First-principles data

When a Mg–Ca defect pair (Mg_Ga–Ca_Ga) in alpha-gallium(III) nitride (charge -1, spin 1/2, about Cs symmetry, nucleus: Ga with 4 N at 1.94 to 1.95 Å, 3.35 Å from the atom with the most spin) is calculated with r2SCAN on HSE06 geometries (remark: the isotropic part lacks core polarization; in a test radical the isotropic part was over 25% off the all-electron value), the ⁶⁹Ga isotropic hyperfine coupling is -11.7 MHz and the ⁶⁹Ga anisotropic hyperfine parameter b (A∥ = a + 2b) is 0.56 MHz.